Calculated properties

YTmO2Cl2 [P3m1, No. 156], temperature: 300, mass of: Y, mass: 168.9 / Boltzmann equation in r2SCAN+D4, with Y's mass set to 168.9 / r2SCAN Boltzmann-transport lattice thermal conductivity κ_lat at 300 K, averaged over x, y and z, with the mass of one element artificially changed 12.17 W/m-K / orientationally averaged lattice thermal conductivity κl at 300 K with monoisotopic elements and mass substitution on one species (Peierls–Boltzmann equation, r2SCAN) 12.27 W/m-K / r²SCAN BTE mode-averaged phonon linewidth normalized by frequency at 300 K with mass substitution on one element 1.10 % / coherence fraction κC/(κP + κC) at 300 K from r2SCAN BTE calculations with one element's mass modified 1.00 % / relative weight of four-phonon processes in the scattering of heat-conducting phonons at 300 K after changing the mass of one atomic species (r2SCAN Boltzmann transport) 4.0 % / κ-weighted median phonon MFP at 300 K with mass substitution on one element (Boltzmann transport, r2SCAN meta-GGA) 42.9 nm
Al2ZnGeN4 [I-42m, No. 121], temperature: 300, mass of: Ge, mass: 28.1 / Boltzmann equation in r2SCAN, with Ge's mass set to 28.1 / r2SCAN Boltzmann-transport lattice thermal conductivity κ_lat at 300 K, averaged over x, y and z, with the mass of one element artificially changed 70.63 W/m-K / lattice thermal conductivity along the most conductive direction at 300 K (BTE, r2SCAN, atomic mass of one element changed) 72.67 W/m-K / r2SCAN BTE phonon thermal conductivity κph in the direction of poorest heat conduction at 300 K, with one element assigned a different mass 69.61 W/m-K / κL,max/κL,min at 300 K (r²SCAN, BTE, mass of one element modified) 1.04 / orientationally averaged lattice thermal conductivity κl at 300 K with monoisotopic elements and mass substitution on one species (Peierls–Boltzmann equation, r2SCAN) 75.00 W/m-K / r²SCAN BTE mode-averaged phonon linewidth normalized by frequency at 300 K with mass substitution on one element 0.40 %
3R-cuprous aluminate, temperature: 300, mass of: Cu, mass: 27.0 / Boltzmann equation in r2SCAN, with Cu's mass set to 27 / r2SCAN Boltzmann-transport lattice thermal conductivity κ_lat at 300 K, averaged over x, y and z, with the mass of one element artificially changed 66.86 W/m-K / lattice thermal conductivity along the most conductive direction at 300 K (BTE, r2SCAN, atomic mass of one element changed) 82.93 W/m-K / r2SCAN BTE phonon thermal conductivity κph in the direction of poorest heat conduction at 300 K, with one element assigned a different mass 58.83 W/m-K / κL,max/κL,min at 300 K (r²SCAN, BTE, mass of one element modified) 1.41 / orientationally averaged lattice thermal conductivity κl at 300 K with monoisotopic elements and mass substitution on one species (Peierls–Boltzmann equation, r2SCAN) 67.39 W/m-K / r²SCAN BTE mode-averaged phonon linewidth normalized by frequency at 300 K with mass substitution on one element 1.38 %
SnPdS [P213, No. 198], temperature: 300, mass of: S, mass: 55.0 / Boltzmann equation in r2SCAN+rVV10, with S's mass set to 55 / r2SCAN Boltzmann-transport lattice thermal conductivity κ_lat at 300 K, averaged over x, y and z, with the mass of one element artificially changed 10.70 W/m-K / lattice thermal conductivity along the most conductive direction at 300 K (BTE, r2SCAN, atomic mass of one element changed) 10.70 W/m-K / r2SCAN BTE phonon thermal conductivity κph in the direction of poorest heat conduction at 300 K, with one element assigned a different mass 10.70 W/m-K / κL,max/κL,min at 300 K (r²SCAN, BTE, mass of one element modified) 1.00 / orientationally averaged lattice thermal conductivity κl at 300 K with monoisotopic elements and mass substitution on one species (Peierls–Boltzmann equation, r2SCAN) 11.04 W/m-K / r²SCAN BTE mode-averaged phonon linewidth normalized by frequency at 300 K with mass substitution on one element 0.50 %
InLiSi [F-43m, No. 216], temperature: 300, mass of: Li, mass: 1.0 / Boltzmann equation in r2SCAN+rVV10, with Li's mass set to 1 / r2SCAN Boltzmann-transport lattice thermal conductivity κ_lat at 300 K, averaged over x, y and z, with the mass of one element artificially changed 32.95 W/m-K / lattice thermal conductivity along the most conductive direction at 300 K (BTE, r2SCAN, atomic mass of one element changed) 32.95 W/m-K / r2SCAN BTE phonon thermal conductivity κph in the direction of poorest heat conduction at 300 K, with one element assigned a different mass 32.95 W/m-K / κL,max/κL,min at 300 K (r²SCAN, BTE, mass of one element modified) 1.00 / orientationally averaged lattice thermal conductivity κl at 300 K with monoisotopic elements and mass substitution on one species (Peierls–Boltzmann equation, r2SCAN) 33.83 W/m-K / r²SCAN BTE mode-averaged phonon linewidth normalized by frequency at 300 K with mass substitution on one element 0.76 %
BeSnN2 [I-42d], temperature: 300, mass of: Be, mass: 65.4 / Boltzmann equation in r2SCAN+rVV10, with Be's mass set to 65.4 / r2SCAN Boltzmann-transport lattice thermal conductivity κ_lat at 300 K, averaged over x, y and z, with the mass of one element artificially changed 25.61 W/m-K / lattice thermal conductivity along the most conductive direction at 300 K (BTE, r2SCAN, atomic mass of one element changed) 26.24 W/m-K / r2SCAN BTE phonon thermal conductivity κph in the direction of poorest heat conduction at 300 K, with one element assigned a different mass 24.35 W/m-K / κL,max/κL,min at 300 K (r²SCAN, BTE, mass of one element modified) 1.08 / orientationally averaged lattice thermal conductivity κl at 300 K with monoisotopic elements and mass substitution on one species (Peierls–Boltzmann equation, r2SCAN) 27.09 W/m-K / r²SCAN BTE mode-averaged phonon linewidth normalized by frequency at 300 K with mass substitution on one element 0.76 %
MoWS4 [Pmmn, No. 59], temperature: 300, mass of: Mo, mass: 183.8 / Boltzmann equation in r2SCAN+rVV10, with Mo's mass set to 183.8 / r2SCAN Boltzmann-transport lattice thermal conductivity κ_lat at 300 K, averaged over x, y and z, with the mass of one element artificially changed 78.82 W/m-K / lattice thermal conductivity along the most conductive direction at 300 K (BTE, r2SCAN, atomic mass of one element changed) 119.78 W/m-K / r2SCAN BTE phonon thermal conductivity κph in the direction of poorest heat conduction at 300 K, with one element assigned a different mass 2.09 W/m-K / κL,max/κL,min at 300 K (r²SCAN, BTE, mass of one element modified) 57.19 / orientationally averaged lattice thermal conductivity κl at 300 K with monoisotopic elements and mass substitution on one species (Peierls–Boltzmann equation, r2SCAN) 129.80 W/m-K / r²SCAN BTE mode-averaged phonon linewidth normalized by frequency at 300 K with mass substitution on one element 0.17 %
AlSiHSe [P-3m1], temperature: 300, mass of: Si, mass: 105.0 / Boltzmann equation in r2SCAN+rVV10, with Si's mass set to 105 / r2SCAN Boltzmann-transport lattice thermal conductivity κ_lat at 300 K, averaged over x, y and z, with the mass of one element artificially changed 5.84 W/m-K / lattice thermal conductivity along the most conductive direction at 300 K (BTE, r2SCAN, atomic mass of one element changed) 8.17 W/m-K / orientationally averaged lattice thermal conductivity κl at 300 K with monoisotopic elements and mass substitution on one species (Peierls–Boltzmann equation, r2SCAN) 6.08 W/m-K / r²SCAN BTE mode-averaged phonon linewidth normalized by frequency at 300 K with mass substitution on one element 2.77 % / coherence fraction κC/(κP + κC) at 300 K from r2SCAN BTE calculations with one element's mass modified 5.46 % / relative weight of four-phonon processes in the scattering of heat-conducting phonons at 300 K after changing the mass of one atomic species (r2SCAN Boltzmann transport) 15.2 %
Bi2Sr2O5 [Pnma, No. 62], temperature: 300, mass of: Bi, mass: 72.6 / Boltzmann equation in r2SCAN, with Bi's mass set to 72.6 / r2SCAN Boltzmann-transport lattice thermal conductivity κ_lat at 300 K, averaged over x, y and z, with the mass of one element artificially changed 3.23 W/m-K / lattice thermal conductivity along the most conductive direction at 300 K (BTE, r2SCAN, atomic mass of one element changed) 4.20 W/m-K / r2SCAN BTE phonon thermal conductivity κph in the direction of poorest heat conduction at 300 K, with one element assigned a different mass 1.85 W/m-K / κL,max/κL,min at 300 K (r²SCAN, BTE, mass of one element modified) 2.27 / orientationally averaged lattice thermal conductivity κl at 300 K with monoisotopic elements and mass substitution on one species (Peierls–Boltzmann equation, r2SCAN) 3.24 W/m-K / r²SCAN BTE mode-averaged phonon linewidth normalized by frequency at 300 K with mass substitution on one element 2.80 %
Be2SiO4 (beryllium silicate) [I-42d, No. 122], temperature: 300, mass of: Be, mass: 24.3 / Boltzmann equation in r2SCAN, with Be's mass set to 24.3 / r2SCAN Boltzmann-transport lattice thermal conductivity κ_lat at 300 K, averaged over x, y and z, with the mass of one element artificially changed 53.96 W/m-K / lattice thermal conductivity along the most conductive direction at 300 K (BTE, r2SCAN, atomic mass of one element changed) 54.86 W/m-K / r2SCAN BTE phonon thermal conductivity κph in the direction of poorest heat conduction at 300 K, with one element assigned a different mass 52.17 W/m-K / κL,max/κL,min at 300 K (r²SCAN, BTE, mass of one element modified) 1.05 / orientationally averaged lattice thermal conductivity κl at 300 K with monoisotopic elements and mass substitution on one species (Peierls–Boltzmann equation, r2SCAN) 54.18 W/m-K / r²SCAN BTE mode-averaged phonon linewidth normalized by frequency at 300 K with mass substitution on one element 0.47 %
CuAu-ordered AlGaN2, temperature: 300, mass of: Ga, mass: 27.0 / Boltzmann equation in r2SCAN, with Ga's mass set to 27 / r2SCAN Boltzmann-transport lattice thermal conductivity κ_lat at 300 K, averaged over x, y and z, with the mass of one element artificially changed 236.52 W/m-K / lattice thermal conductivity along the most conductive direction at 300 K (BTE, r2SCAN, atomic mass of one element changed) 239.77 W/m-K / r2SCAN BTE phonon thermal conductivity κph in the direction of poorest heat conduction at 300 K, with one element assigned a different mass 230.02 W/m-K / κL,max/κL,min at 300 K (r²SCAN, BTE, mass of one element modified) 1.04 / orientationally averaged lattice thermal conductivity κl at 300 K with monoisotopic elements and mass substitution on one species (Peierls–Boltzmann equation, r2SCAN) 246.94 W/m-K / r²SCAN BTE mode-averaged phonon linewidth normalized by frequency at 300 K with mass substitution on one element 0.20 %
2H-WS2 [P63/mmc], temperature: 300, mass of: W, mass: 96.0 / Boltzmann equation in r2SCAN+rVV10, with W's mass set to 96 / r2SCAN Boltzmann-transport lattice thermal conductivity κ_lat at 300 K, averaged over x, y and z, with the mass of one element artificially changed 91.47 W/m-K / lattice thermal conductivity along the most conductive direction at 300 K (BTE, r2SCAN, atomic mass of one element changed) 136.11 W/m-K / r2SCAN BTE phonon thermal conductivity κph in the direction of poorest heat conduction at 300 K, with one element assigned a different mass 2.19 W/m-K / κL,max/κL,min at 300 K (r²SCAN, BTE, mass of one element modified) 62.24 / orientationally averaged lattice thermal conductivity κl at 300 K with monoisotopic elements and mass substitution on one species (Peierls–Boltzmann equation, r2SCAN) 95.64 W/m-K / r²SCAN BTE mode-averaged phonon linewidth normalized by frequency at 300 K with mass substitution on one element 0.20 %
Ir2V2Ge9 [Imm2, No. 44], temperature: 300, mass of: Ir, mass: 102.9 / Boltzmann equation in r2SCAN, with Ir's mass set to 102.9 / r2SCAN Boltzmann-transport lattice thermal conductivity κ_lat at 300 K, averaged over x, y and z, with the mass of one element artificially changed 13.12 W/m-K / orientationally averaged lattice thermal conductivity κl at 300 K with monoisotopic elements and mass substitution on one species (Peierls–Boltzmann equation, r2SCAN) 13.94 W/m-K / r²SCAN BTE mode-averaged phonon linewidth normalized by frequency at 300 K with mass substitution on one element 0.49 % / coherence fraction κC/(κP + κC) at 300 K from r2SCAN BTE calculations with one element's mass modified 1.80 % / relative weight of four-phonon processes in the scattering of heat-conducting phonons at 300 K after changing the mass of one atomic species (r2SCAN Boltzmann transport) 4.8 % / κ-weighted median phonon MFP at 300 K with mass substitution on one element (Boltzmann transport, r2SCAN meta-GGA) 137.9 nm
Sn2PtPdZr2 [P-4m2, No. 115], temperature: 300, mass of: Pd, mass: 195.1 / Boltzmann equation in r2SCAN, with Pd's mass set to 195.1 / r2SCAN Boltzmann-transport lattice thermal conductivity κ_lat at 300 K, averaged over x, y and z, with the mass of one element artificially changed 14.34 W/m-K / lattice thermal conductivity along the most conductive direction at 300 K (BTE, r2SCAN, atomic mass of one element changed) 14.37 W/m-K / r2SCAN BTE phonon thermal conductivity κph in the direction of poorest heat conduction at 300 K, with one element assigned a different mass 14.26 W/m-K / κL,max/κL,min at 300 K (r²SCAN, BTE, mass of one element modified) 1.01 / orientationally averaged lattice thermal conductivity κl at 300 K with monoisotopic elements and mass substitution on one species (Peierls–Boltzmann equation, r2SCAN) 15.29 W/m-K / r²SCAN BTE mode-averaged phonon linewidth normalized by frequency at 300 K with mass substitution on one element 0.37 %